At the DFT-r2SCAN level, substitutional chromium on the niobium site (Cr_Nb) in beta-diniobium carbide (sublattice concentration 1/18) shows a density of states N(E) averaged over approximately EF ± 0.4 eV of 0.440 states/eV per atom.

According to WC, the neutral tin self-interstitial (Snᵢ) in Y₅SnTe₄ in I4/m (30-site supercell, all Δμ = 0 relative to the elemental phases) (remark: doubtful: it includes the strain energy of another functional's geometry) has a defect formation energy of 2.94 eV.

At the DFT-r2SCAN level, a (110)-oriented Pd₃Se surface in Cmcm (thickness t = 9.1 Å) shows a surface formation energy of 1.10 J/m^2.

At the DFT-HSE06 level, a (010)-oriented Ti₃Ru surface in Immm (thickness t = 13.3 Å) (remark: doubtful: it includes the strain energy of another functional's geometry) shows a surface formation energy of 2.29 J/m^2.